According to r2SCAN+D3(BJ), CuSn₂ZnO₄ (No. 129) (remark: doubtful) has a magnetic moment of 0.04 μB/atom.